Task: estimate the PBEsol result for Co4PdNi (space group P-6m2) (remark: without LO-TO splitting).
Answer: highest zone-center phonon 315 cm⁻¹